Computed values

Calculations on perovskite SrTiO3 with 1 Ga for Ti and 1 Ta for Ti in 4 formula units (lowest arrangement found, stress-free, space group P4/m, pseudocubic axes a ≤ b ≤ c) with DFT-LDA (remark: the same calculation in r2SCAN+rVV10 missed its lab check; functionals disagree on whether it's polar; omits the quantum motion that keeps real SrTiO3 non-polar) yield a frequency of the soft mode polarized along a of 121 cm^-1, a b-axis soft-mode frequency of 121 cm^-1, an ω_soft (E ∥ c) of 44 cm^-1, an a-axis soft-mode contribution normalized to the a-axis ionic dielectric constant of 0.32, a b-axis soft-mode contribution normalized to the b-axis ionic dielectric constant of 0.32 and a fraction of the c-axis ionic permittivity due to the soft mode of 0.96. With r2SCAN+rVV10, we obtain for rutile-phase TiO2 with 2 substitutional Te on the Ti sublattice per 8-formula-unit supercell (SG Cm, 1 SQS cell, unstressed, ideal-rutile axes a ≤ b) (remark: this method missed its lab check; the cell is polar, so this may be a frozen ferroelectric's response; undoped rutile TiO2 comes out much too soft) a frequency of the soft mode polarized along a of 35 cm^-1, a b-axis soft-mode frequency of 35 cm^-1, an ω_soft (E ∥ c) of 63 cm^-1, an a-axis soft-mode contribution normalized to the a-axis ionic dielectric constant of 0.69, a b-axis soft-mode contribution normalized to the b-axis ionic dielectric constant of 0.69 and a fraction of the c-axis ionic permittivity due to the soft mode of 0.58. Calculations on Ruddlesden-Popper Sr2TiO4 ((001) film clamped to the lattice of SrMoO3, space group Fmm2, the ideal Ruddlesden-Popper cell's axes a ≤ b) with DFT-LDA (remark: the same calculation in r2SCAN+rVV10 missed its lab check; functionals disagree on how polar it is; the cell is polar, so this may be a frozen ferroelectric's response; its symmetry isn't settled; r2SCAN+rVV10 missed a lab check of how strain shifts anatase's soft mode) yield a frequency of the soft mode polarized along a of 19 cm^-1, a b-axis soft-mode frequency of 19 cm^-1, an ω_soft (E ∥ c) of 224 cm^-1, an a-axis soft-mode contribution normalized to the a-axis ionic dielectric constant of 0.73, a b-axis soft-mode contribution normalized to the b-axis ionic dielectric constant of 0.73 and a fraction of the c-axis ionic permittivity due to the soft mode of 0.31. With r2SCAN+rVV10, we obtain for SrTiO3 (perovskite, 8 f.u.) with 1 Ga-for-Ti and 1 Nb-for-Ti substitutions (most stable configuration found, fully relaxed, P1 symmetry, pseudocubic a ≤ b ≤ c) (remark: this method missed its lab check; the cell is polar, so this may be a frozen ferroelectric's response; omits the quantum motion that keeps real SrTiO3 non-polar) a frequency of the soft mode polarized along a of 119 cm^-1, a b-axis soft-mode frequency of 122 cm^-1, an ω_soft (E ∥ c) of 37 cm^-1, an a-axis soft-mode contribution normalized to the a-axis ionic dielectric constant of 0.13, a b-axis soft-mode contribution normalized to the b-axis ionic dielectric constant of 0.36 and a fraction of the c-axis ionic permittivity due to the soft mode of 0.32. With DFT-LDA, we obtain for the RP-type layered perovskite Ca3Zr2O7 ((001) film at -2% biaxial strain, space group Cmc21, the ideal Ruddlesden-Popper cell's axes a ≤ b) (remark: the same calculation in r2SCAN+rVV10 missed its lab check; r2SCAN+rVV10 missed a lab check of how strain shifts anatase's soft mode) a frequency of the soft mode polarized along a of 88 cm^-1, a b-axis soft-mode frequency of 88 cm^-1, an ω_soft (E ∥ c) of 73 cm^-1, an a-axis soft-mode contribution normalized to the a-axis ionic dielectric constant of 0.21, a b-axis soft-mode contribution normalized to the b-axis ionic dielectric constant of 0.21 and a fraction of the c-axis ionic permittivity due to the soft mode of 0.53. With DFT-LDA, we obtain for the RP-type layered perovskite Sr2ZrO4 (Pbca (No. 61), (001) film strained biaxially by -2%, axes of the Ruddlesden-Popper aristotype cell, a ≤ b) (remark: the same calculation in r2SCAN+rVV10 missed its lab check; r2SCAN+rVV10 missed a lab check of how strain shifts anatase's soft mode) a frequency of the soft mode polarized along a of 87 cm^-1, a b-axis soft-mode frequency of 87 cm^-1, an ω_soft (E ∥ c) of 188 cm^-1, an a-axis soft-mode contribution normalized to the a-axis ionic dielectric constant of 0.12, a b-axis soft-mode contribution normalized to the b-axis ionic dielectric constant of 0.12 and a fraction of the c-axis ionic permittivity due to the soft mode of 0.24. With r2SCAN+rVV10, we obtain for perovskite SrTiO3 with 1 La for Sr and 1 Na for Sr in 8 formula units (lowest arrangement found, stress-free, space group C2, pseudocubic axes a ≤ b ≤ c) (remark: this method missed its lab check; functionals disagree on whether it's polar; the cell is polar, so this may be a frozen ferroelectric's response; omits the quantum motion that keeps real SrTiO3 non-polar) a frequency of the soft mode polarized along a of 36 cm^-1, a b-axis soft-mode frequency of 36 cm^-1, an ω_soft (E ∥ c) of 36 cm^-1, an a-axis soft-mode contribution normalized to the a-axis ionic dielectric constant of 0.34, a b-axis soft-mode contribution normalized to the b-axis ionic dielectric constant of 0.34 and a fraction of the c-axis ionic permittivity due to the soft mode of 0.14. With r2SCAN+rVV10, we obtain for Be-doped rock-salt MgO (6 Be replacing Mg in 16 formula units) (most stable configuration found, fully relaxed, P1 symmetry, pseudocubic a ≤ b ≤ c) (remark: this method missed its lab check; the rock-salt cell is probably only metastable; the rock-salt cell is far from its ideal form) a frequency of the soft mode polarized along a of 437 cm^-1, a b-axis soft-mode frequency of 610 cm^-1, an ω_soft (E ∥ c) of 163 cm^-1, an a-axis soft-mode contribution normalized to the a-axis ionic dielectric constant of 0.08, a b-axis soft-mode contribution normalized to the b-axis ionic dielectric constant of 0.07 and a fraction of the c-axis ionic permittivity due to the soft mode of 0.20. With DFT-LDA, we obtain for perovskite-phase SrTiO3 with Ba occupying 3 of the Sr sites in 4 formula units (lowest arrangement found, (001) film at +1% biaxial strain, space group Pmm2, pseudocubic axes a ≤ b) (remark: the same calculation in r2SCAN+rVV10 missed its lab check; for one orientation of the dopants; the cell is polar, so this may be a frozen ferroelectric's response; r2SCAN+rVV10 missed a lab check of how strain shifts anatase's soft mode; omits the quantum motion that keeps real SrTiO3 non-polar) a frequency of the soft mode polarized along a of 159 cm^-1, a b-axis soft-mode frequency of 159 cm^-1, an ω_soft (E ∥ c) of 99 cm^-1, an a-axis soft-mode contribution normalized to the a-axis ionic dielectric constant of 0.20, a b-axis soft-mode contribution normalized to the b-axis ionic dielectric constant of 0.20 and a fraction of the c-axis ionic permittivity due to the soft mode of 0.49. With r2SCAN+rVV10, we obtain for perovskite-phase SrTiO3 with Ca occupying 4 of the Sr sites in 8 formula units (one quasi-random cell, (001) film at -3% biaxial strain, space group P42mc, pseudocubic axes a ≤ b) (remark: this method missed its lab check; the perovskite cell's tilts and polarity may come from its cation order; for one orientation of the dopants; the cell is polar, so this may be a frozen ferroelectric's response; r2SCAN+rVV10 missed a lab check of how strain shifts anatase's soft mode; omits the quantum motion that keeps real SrTiO3 non-polar) a frequency of the soft mode polarized along a of 96 cm^-1, a b-axis soft-mode frequency of 96 cm^-1, an ω_soft (E ∥ c) of 55 cm^-1, an a-axis soft-mode contribution normalized to the a-axis ionic dielectric constant of 0.20, a b-axis soft-mode contribution normalized to the b-axis ionic dielectric constant of 0.20 and a fraction of the c-axis ionic permittivity due to the soft mode of 0.43. Calculations on SrTiO3 perovskite ((001) film at +0.5% biaxial strain, space group Ima2, pseudocubic axes a ≤ b) with DFT (PBEsol) (remark: the same calculation in r2SCAN+rVV10 missed its lab check; the cell is polar, so this may be a frozen ferroelectric's response; its symmetry isn't settled; r2SCAN+rVV10 missed a lab check of how strain shifts anatase's soft mode; omits the quantum motion that keeps real SrTiO3 non-polar) yield a frequency of the soft mode polarized along a of 23 cm^-1, a b-axis soft-mode frequency of 23 cm^-1, an ω_soft (E ∥ c) of 28 cm^-1, an a-axis soft-mode contribution normalized to the a-axis ionic dielectric constant of 0.56, a b-axis soft-mode contribution normalized to the b-axis ionic dielectric constant of 0.56 and a fraction of the c-axis ionic permittivity due to the soft mode of 0.63. With r2SCAN+rVV10, we obtain for rutile-structured TiO2 with 2 aluminum substituted for titanium and 1 missing oxygen atom per 16 formula units (most stable configuration found, (110)-oriented film at 50% of the strain needed to lattice-match IrO2, Cm symmetry, axes of the ideal rutile cell (a ≤ b)) (remark: this method missed its lab check; the rutile cell can't hold a distortion that may lower it; for one orientation of the dopants; the cell is polar, so this may be a frozen ferroelectric's response; r2SCAN+rVV10 missed a lab check of how strain shifts anatase's soft mode; undoped rutile TiO2 comes out much too soft) a frequency of the soft mode polarized along a of 99 cm^-1, a b-axis soft-mode frequency of 99 cm^-1, an ω_soft (E ∥ c) of 125 cm^-1, an a-axis soft-mode contribution normalized to the a-axis ionic dielectric constant of 0.18, a b-axis soft-mode contribution normalized to the b-axis ionic dielectric constant of 0.18 and a fraction of the c-axis ionic permittivity due to the soft mode of 0.11. With DFT-LDA, we obtain for rutile-structured TiO2 with 2 bismuth substituted for titanium and 1 missing oxygen atom per 12 formula units (lowest-energy configuration found, relaxed to zero stress, space group P1, parent rutile axes with a ≤ b) (remark: the same calculation in r2SCAN+rVV10 missed its lab check; the rutile cell is partly reconstructed; the rutile cell can't hold a distortion that may lower it; functionals disagree on whether it's polar; the cell is polar, so this may be a frozen ferroelectric's response; undoped rutile TiO2 comes out much too soft) a frequency of the soft mode polarized along a of 110 cm^-1, a b-axis soft-mode frequency of 183 cm^-1, an ω_soft (E ∥ c) of 106 cm^-1, an a-axis soft-mode contribution normalized to the a-axis ionic dielectric constant of 0.12, a b-axis soft-mode contribution normalized to the b-axis ionic dielectric constant of 0.11 and a fraction of the c-axis ionic permittivity due to the soft mode of 0.13. Calculations on perovskite-phase SrTiO3 with Ca occupying 1 of the Sr sites in 8 formula units (stress-free, space group P1, pseudocubic axes a ≤ b ≤ c) with DFT (PBEsol) (remark: the same calculation in r2SCAN+rVV10 missed its lab check; functionals disagree on whether it's polar; the cell is polar, so this may be a frozen ferroelectric's response; omits the quantum motion that keeps real SrTiO3 non-polar) yield a frequency of the soft mode polarized along a of 60 cm^-1, a b-axis soft-mode frequency of 60 cm^-1, an ω_soft (E ∥ c) of 38 cm^-1, an a-axis soft-mode contribution normalized to the a-axis ionic dielectric constant of 0.11, a b-axis soft-mode contribution normalized to the b-axis ionic dielectric constant of 0.16 and a fraction of the c-axis ionic permittivity due to the soft mode of 0.33. With r2SCAN+rVV10, we obtain for Sc/Cl co-substituted rutile TiO2 (1 Ti-site Sc and 1 O-site Cl per 8 f.u.) (space group Cm, lowest-energy configuration sampled, fully relaxed at zero pressure, a ≤ b in the parent rutile frame) (remark: this method missed its lab check; the cell is polar, so this may be a frozen ferroelectric's response; undoped rutile TiO2 comes out much too soft) a frequency of the soft mode polarized along a of 50 cm^-1, a b-axis soft-mode frequency of 50 cm^-1, an ω_soft (E ∥ c) of 138 cm^-1, an a-axis soft-mode contribution normalized to the a-axis ionic dielectric constant of 0.45, a b-axis soft-mode contribution normalized to the b-axis ionic dielectric constant of 0.36 and a fraction of the c-axis ionic permittivity due to the soft mode of 0.21. With r2SCAN+rVV10, we obtain for TiO2 (anatase, 12 f.u.) with Ti partially replaced by 2 Mg and 4 Ta (space group P-1, lowest-energy configuration sampled, fully relaxed at zero pressure, a ≤ b in the parent anatase frame) (remark: this method missed its lab check) a frequency of the soft mode polarized along a of 122 cm^-1, a b-axis soft-mode frequency of 104 cm^-1, an ω_soft (E ∥ c) of 339 cm^-1, an a-axis soft-mode contribution normalized to the a-axis ionic dielectric constant of 0.12, a b-axis soft-mode contribution normalized to the b-axis ionic dielectric constant of 0.11 and a fraction of the c-axis ionic permittivity due to the soft mode of 0.22. Calculations on rutile TiO2 codoped with 4 Ga_Ti and 4 Ta_Ti per 8 f.u. (minimum-energy configuration among those sampled, fully optimized, P-421m symmetry, axes as in undistorted rutile, ordered a ≤ b) with DFT (PBEsol) (remark: the same calculation in r2SCAN+rVV10 missed its lab check; undoped rutile TiO2 comes out much too soft) yield a frequency of the soft mode polarized along a of 97 cm^-1, a b-axis soft-mode frequency of 97 cm^-1, an ω_soft (E ∥ c) of 283 cm^-1, an a-axis soft-mode contribution normalized to the a-axis ionic dielectric constant of 0.20, a b-axis soft-mode contribution normalized to the b-axis ionic dielectric constant of 0.20 and a fraction of the c-axis ionic permittivity due to the soft mode of 0.40. With DFT-LDA, we obtain for anatase TiO2 with 6 Sn for Ti in 8 formula units (one quasi-random cell, stress-free, space group C2/m, the ideal anatase cell's axes a ≤ b) (remark: the same calculation in r2SCAN+rVV10 missed its lab check) a frequency of the soft mode polarized along a of 244 cm^-1, a b-axis soft-mode frequency of 256 cm^-1, an ω_soft (E ∥ c) of 428 cm^-1, an a-axis soft-mode contribution normalized to the a-axis ionic dielectric constant of 0.21, a b-axis soft-mode contribution normalized to the b-axis ionic dielectric constant of 0.42 and a fraction of the c-axis ionic permittivity due to the soft mode of 0.59. With r2SCAN+rVV10, we obtain for Be-doped rock-salt MgO (4 Be replacing Mg in 16 formula units) (one quasi-random cell, (111) film clamped to the lattice of NbN, space group P1, pseudocubic axes a ≤ b ≤ c) (remark: this method missed its lab check; the rock-salt cell is probably only metastable; the rock-salt cell is far from its ideal form; for one orientation of the dopants; r2SCAN+rVV10 missed a lab check of how strain shifts anatase's soft mode) a frequency of the soft mode polarized along a of 656 cm^-1, a b-axis soft-mode frequency of 180 cm^-1, an ω_soft (E ∥ c) of 161 cm^-1, an a-axis soft-mode contribution normalized to the a-axis ionic dielectric constant of 0.13, a b-axis soft-mode contribution normalized to the b-axis ionic dielectric constant of 0.15 and a fraction of the c-axis ionic permittivity due to the soft mode of 0.12. With r2SCAN+rVV10, we obtain for perovskite-phase SrTiO3 with Zr occupying 1 of the Ti sites in 4 formula units ((111)-oriented P1 film, misfit strain u_m = +2%, pseudocubic lattice vectors ordered a ≤ b ≤ c) (remark: this method missed its lab check; for one orientation of the dopants; the cell is polar, so this may be a frozen ferroelectric's response; r2SCAN+rVV10 missed a lab check of how strain shifts anatase's soft mode; omits the quantum motion that keeps real SrTiO3 non-polar) a frequency of the soft mode polarized along a of 48 cm^-1, a b-axis soft-mode frequency of 135 cm^-1, an ω_soft (E ∥ c) of 147 cm^-1, an a-axis soft-mode contribution normalized to the a-axis ionic dielectric constant of 0.18, a b-axis soft-mode contribution normalized to the b-axis ionic dielectric constant of 0.12 and a fraction of the c-axis ionic permittivity due to the soft mode of 0.21. With DFT (PBEsol), we obtain for the RP-type layered perovskite Sr2TiO4 ((001) film at +3% biaxial strain, space group Aea2, the ideal Ruddlesden-Popper cell's axes a ≤ b) (remark: the same calculation in r2SCAN+rVV10 missed its lab check; functionals give different space groups; the cell is polar, so this may be a frozen ferroelectric's response; r2SCAN+rVV10 missed a lab check of how strain shifts anatase's soft mode) a frequency of the soft mode polarized along a of 112 cm^-1, a b-axis soft-mode frequency of 112 cm^-1, an ω_soft (E ∥ c) of 211 cm^-1, an a-axis soft-mode contribution normalized to the a-axis ionic dielectric constant of 0.45, a b-axis soft-mode contribution normalized to the b-axis ionic dielectric constant of 0.45 and a fraction of the c-axis ionic permittivity due to the soft mode of 0.33. Calculations on CaHfO3 perovskite (relaxed to zero stress, Pnma symmetry, referred to the pseudocubic cell with a ≤ b ≤ c) with DFT (PBEsol) (remark: the same calculation in r2SCAN+rVV10 missed its lab check) yield a frequency of the soft mode polarized along a of 84 cm^-1, a b-axis soft-mode frequency of 181 cm^-1, an ω_soft (E ∥ c) of 181 cm^-1, an a-axis soft-mode contribution normalized to the a-axis ionic dielectric constant of 0.28, a b-axis soft-mode contribution normalized to the b-axis ionic dielectric constant of 0.27 and a fraction of the c-axis ionic permittivity due to the soft mode of 0.27. Calculations on Ruddlesden-Popper-type Sr2TiO4 with 2 La and 2 Sc substituting for Sr and Ti, respectively, per 4 formula units (lowest arrangement found, stress-free, space group Pc, the ideal Ruddlesden-Popper cell's axes a ≤ b) with r2SCAN+rVV10 (remark: this method missed its lab check) yield a frequency of the soft mode polarized along a of 150 cm^-1, a b-axis soft-mode frequency of 150 cm^-1, an ω_soft (E ∥ c) of 208 cm^-1, an a-axis soft-mode contribution normalized to the a-axis ionic dielectric constant of 0.20, a b-axis soft-mode contribution normalized to the b-axis ionic dielectric constant of 0.20 and a fraction of the c-axis ionic permittivity due to the soft mode of 0.28. Calculations on a (110)-oriented TiO2/SiO2 superlattice in the rutile structure (2 and 1 cation planes in turn, stress-free, space group Cmmm, the ideal rutile cell's axes a ≤ b) with DFT-LDA (remark: the same calculation in r2SCAN+rVV10 missed its lab check; functionals give different space groups; undoped rutile TiO2 comes out much too soft) yield a frequency of the soft mode polarized along a of 179 cm^-1, a b-axis soft-mode frequency of 179 cm^-1, an ω_soft (E ∥ c) of 72 cm^-1, an a-axis soft-mode contribution normalized to the a-axis ionic dielectric constant of 0.43, a b-axis soft-mode contribution normalized to the b-axis ionic dielectric constant of 0.43 and a fraction of the c-axis ionic permittivity due to the soft mode of 0.77. With DFT (PBEsol), we obtain for perovskite-phase SrHfO3 with La occupying 1 of the Sr sites and N occupying 1 of the O sites in 8 formula units (lowest-energy configuration found, zero stress, space group Pm, pseudocubic axes with a ≤ b ≤ c) (remark: the same calculation in r2SCAN+rVV10 missed its lab check; the cell is polar, so this may be a frozen ferroelectric's response) a frequency of the soft mode polarized along a of 134 cm^-1, a b-axis soft-mode frequency of 209 cm^-1, an ω_soft (E ∥ c) of 125 cm^-1, an a-axis soft-mode contribution normalized to the a-axis ionic dielectric constant of 0.11, a b-axis soft-mode contribution normalized to the b-axis ionic dielectric constant of 0.17 and a fraction of the c-axis ionic permittivity due to the soft mode of 0.21. Calculations on perovskite SrZrO3 ((001) film at -2% biaxial strain, space group P21/m, pseudocubic axes a ≤ b) with DFT (PBEsol) (remark: the same calculation in r2SCAN+rVV10 missed its lab check; r2SCAN+rVV10 missed a lab check of how strain shifts anatase's soft mode) yield a frequency of the soft mode polarized along a of 145 cm^-1, a b-axis soft-mode frequency of 122 cm^-1, an ω_soft (E ∥ c) of 96 cm^-1, an a-axis soft-mode contribution normalized to the a-axis ionic dielectric constant of 0.20, a b-axis soft-mode contribution normalized to the b-axis ionic dielectric constant of 0.17 and a fraction of the c-axis ionic permittivity due to the soft mode of 0.11. With DFT-LDA, we obtain for perovskite-phase SrTiO3 with 2 nitrogen substituted for oxygen and 1 oxygen vacancy for every 4 formula units (most stable configuration found, fully relaxed, P1 symmetry, pseudocubic a ≤ b ≤ c) (remark: the same calculation in r2SCAN+rVV10 missed its lab check; the cell is polar, so this may be a frozen ferroelectric's response; omits the quantum motion that keeps real SrTiO3 non-polar) a frequency of the soft mode polarized along a of 169 cm^-1, a b-axis soft-mode frequency of 179 cm^-1, an ω_soft (E ∥ c) of 70 cm^-1, an a-axis soft-mode contribution normalized to the a-axis ionic dielectric constant of 0.11, a b-axis soft-mode contribution normalized to the b-axis ionic dielectric constant of 0.18 and a fraction of the c-axis ionic permittivity due to the soft mode of 0.12. With DFT (PBEsol), we obtain for LaYO3 perovskite (relaxed to zero stress, Pnma symmetry, referred to the pseudocubic cell with a ≤ b ≤ c) (remark: the same calculation in r2SCAN+rVV10 missed its lab check) a frequency of the soft mode polarized along a of 75 cm^-1, a b-axis soft-mode frequency of 75 cm^-1, an ω_soft (E ∥ c) of 61 cm^-1, an a-axis soft-mode contribution normalized to the a-axis ionic dielectric constant of 0.10, a b-axis soft-mode contribution normalized to the b-axis ionic dielectric constant of 0.10 and a fraction of the c-axis ionic permittivity due to the soft mode of 0.82. Calculations on CaZrO3 perovskite ((111)-oriented film under 0% biaxial strain, space group P21/c, pseudocubic setting with a ≤ b ≤ c) with DFT-LDA (remark: the same calculation in r2SCAN+rVV10 missed its lab check; r2SCAN+rVV10 missed a lab check of how strain shifts anatase's soft mode) yield a frequency of the soft mode polarized along a of 80 cm^-1, a b-axis soft-mode frequency of 174 cm^-1, an ω_soft (E ∥ c) of 174 cm^-1, an a-axis soft-mode contribution normalized to the a-axis ionic dielectric constant of 0.69, a b-axis soft-mode contribution normalized to the b-axis ionic dielectric constant of 0.16 and a fraction of the c-axis ionic permittivity due to the soft mode of 0.16. With r2SCAN+rVV10, we obtain for rutile-structured TiO2 with 2 scandium substituted for titanium and 1 missing oxygen atom per 8 formula units (most stable configuration found, (110)-oriented film, 0% in-plane biaxial strain, Imm2 symmetry, axes of the ideal rutile cell (a ≤ b)) (remark: this method missed its lab check; for one orientation of the dopants; r2SCAN+rVV10 missed a lab check of how strain shifts anatase's soft mode; undoped rutile TiO2 comes out much too soft) a frequency of the soft mode polarized along a of 223 cm^-1, a b-axis soft-mode frequency of 223 cm^-1, an ω_soft (E ∥ c) of 268 cm^-1, an a-axis soft-mode contribution normalized to the a-axis ionic dielectric constant of 0.51, a b-axis soft-mode contribution normalized to the b-axis ionic dielectric constant of 0.51 and a fraction of the c-axis ionic permittivity due to the soft mode of 0.42. Calculations on rutile-phase TiO2 with 1 substitutional Zr on the Ti sublattice per 8-formula-unit supercell ((110) film coherently strained to SnO2, space group Cm, axes of the ideal rutile cell with a ≤ b) with r2SCAN+rVV10 (remark: this method missed its lab check; functionals give different space groups; for one orientation of the dopants; the cell is polar, so this may be a frozen ferroelectric's response; r2SCAN+rVV10 missed a lab check of how strain shifts anatase's soft mode; undoped rutile TiO2 comes out much too soft) yield a frequency of the soft mode polarized along a of 48 cm^-1, a b-axis soft-mode frequency of 48 cm^-1, an ω_soft (E ∥ c) of 104 cm^-1, an a-axis soft-mode contribution normalized to the a-axis ionic dielectric constant of 0.22, a b-axis soft-mode contribution normalized to the b-axis ionic dielectric constant of 0.22 and a fraction of the c-axis ionic permittivity due to the soft mode of 0.14. With r2SCAN+rVV10, we obtain for the RP-type layered perovskite Sr5Ti4O13 ((001) film at +1% biaxial strain, space group Cmc21, the ideal Ruddlesden-Popper cell's axes a ≤ b) (remark: this method missed its lab check; functionals disagree on how polar it is; the cell is polar, so this may be a frozen ferroelectric's response; its symmetry isn't settled; r2SCAN+rVV10 missed a lab check of how strain shifts anatase's soft mode) a frequency of the soft mode polarized along a of 81 cm^-1, a b-axis soft-mode frequency of 81 cm^-1, an ω_soft (E ∥ c) of 172 cm^-1, an a-axis soft-mode contribution normalized to the a-axis ionic dielectric constant of 0.60, a b-axis soft-mode contribution normalized to the b-axis ionic dielectric constant of 0.60 and a fraction of the c-axis ionic permittivity due to the soft mode of 0.20.